DFT results

formula & space group & case & functional & substitution energy [eV] \\
\hline
InGaSb2 & R3m & Ge substituting for In (site 2 of 2), 1 in 8 & MACE-MPA-0 (machine-learned potential) & 0.72 \\